{"formula": "Al1 As1 Cd1 Se1", "sg": "R3m", "xc": "r2SCAN+rVV10", "ρ_calc [g/cm^3]": 4.85, "ΔE vs. competing phases [meV atom⁻¹]": 11, "cohesive energy [eV per atom]": 3.37}
{"formula": "brannerite-type MgV2O6", "xc": "r2SCAN+rVV10", "ρ_calc [g/cm^3]": 3.76, "ΔE vs. competing phases [meV atom⁻¹]": -8, "cohesive energy [eV per atom]": 5.90}
{"formula": "hafnium zirconium nitride Hf4ZrN5", "sg": "I4/m", "xc": "r²SCAN", "ρ_calc [g/cm^3]": 12.44, "ΔE vs. competing phases [meV atom⁻¹]": 43, "cohesive energy [eV per atom]": 7.40, "DOS at EF [per eV per atom]": 0.30}
{"formula": "CaCu5In intermetallic", "sg": "Pnma", "xc": "r²SCAN", "ρ_calc [g/cm^3]": 7.27, "ΔE vs. competing phases [meV atom⁻¹]": 17, "cohesive energy [eV per atom]": 3.58, "DOS at EF [per eV per atom]": 0.37}
{"formula": "scandium gallium sulfide ScGa3S6", "sg": "R3", "xc": "r²SCAN", "ρ_calc [g/cm^3]": 3.90, "ΔE vs. competing phases [meV atom⁻¹]": 176, "cohesive energy [eV per atom]": 4.01}
{"formula": "magnesium mercury telluride MgHgTe2", "sg": "I-42d", "xc": "r2SCAN+rVV10", "ρ_calc [g/cm^3]": 5.86, "ΔE vs. competing phases [meV atom⁻¹]": 15, "cohesive energy [eV per atom]": 2.47}
{"formula": "CePt2Be2N", "sg": "I4/mmm", "xc": "GGA-PBEsol", "ρ_calc [g/cm^3]": 11.39, "ΔE vs. competing phases [meV atom⁻¹]": 48, "DOS at EF [per eV per atom]": 1.02}
{"formula": "CaAl2Si2-type BaCd2As2", "sg": "P-3m1", "xc": "r²SCAN", "ρ_calc [g/cm^3]": 6.15, "ΔE vs. competing phases [meV atom⁻¹]": -86, "cohesive energy [eV per atom]": 2.79}
{"formula": "Ta2Pd9Ag intermetallic", "sg": "P4/mmm", "xc": "r²SCAN", "ρ_calc [g/cm^3]": 12.90, "ΔE vs. competing phases [meV atom⁻¹]": -6, "cohesive energy [eV per atom]": 5.03, "DOS at EF [per eV per atom]": 0.21}
{"formula": "Co2Sn3 intermetallic", "sg": "C2/c", "xc": "r²SCAN", "ρ_calc [g/cm^3]": 8.29, "ΔE vs. competing phases [meV atom⁻¹]": 138, "cohesive energy [eV per atom]": 3.71, "DOS at EF [per eV per atom]": 0.33}
{"formula": "chalcopyrite CuInTe2", "experiment": "density 6 g/cm³ (chalcopyrite), cohesive energy 2.78 eV per atom (heat of atomization)", "xc": "r2SCAN+rVV10", "ρ_calc [g/cm^3]": 6.03, "ΔE vs. competing phases [meV atom⁻¹]": -29, "cohesive energy [eV per atom]": 3.26}
{"formula": "nickel tungsten nitride NiW23N48", "sg": "C2", "xc": "r²SCAN", "ρ_calc [g/cm^3]": 5.59, "ΔE vs. competing phases [meV atom⁻¹]": 263, "cohesive energy [eV per atom]": 5.99}
{"formula": "Ta2RhAl3 intermetallic", "sg": "P63/mmc", "xc": "r²SCAN", "ρ_calc [g/cm^3]": 9.93, "ΔE vs. competing phases [meV atom⁻¹]": -19, "cohesive energy [eV per atom]": 5.98, "DOS at EF [per eV per atom]": 0.56}
{"formula": "PtC8S4F12", "sg": "P21/c", "xc": "r2SCAN+rVV10", "ρ_calc [g/cm^3]": 3.06, "ΔE vs. competing phases [meV atom⁻¹]": 162, "cohesive energy [eV per atom]": 4.74}
{"formula": "thulium tungsten oxide Tm6WO12", "sg": "R-3", "xc": "r2SCAN+rVV10", "ρ_calc [g/cm^3]": 9.58, "ΔE vs. competing phases [meV atom⁻¹]": -16}
{"formula": "ZrWMo", "sg": "Imma", "xc": "r²SCAN", "ρ_calc [g/cm^3]": 11.17, "ΔE vs. competing phases [meV atom⁻¹]": 4, "cohesive energy [eV per atom]": 6.56, "DOS at EF [per eV per atom]": 0.46}